Computed values

| compound | symmetry | case | functional | remark | result |
|---|---|---|---|---|---|
| BaPb4Zr5O15 | Cm | - | r²SCAN | - | shear modulus 63 GPa; modulus of elasticity in tension 163 GPa |
| α-SrGeO3 | - | - | r²SCAN | - | ε_elec from r2SCAN 2.88 |
| Pb3Fe10SnO20(100) surface | C2/m, no. 12 | on: cation | r2SCAN+U | with the H2O split | E_ad of H2O on a metal(loid) cation -1.48 eV; cation-site adsorption energy of CO relative to that of H2O 1.15 eV |
| NaYMg30O32 | P4/mmm, no. 123 | - | r²SCAN | - | E_form -2.95 eV atom⁻¹ |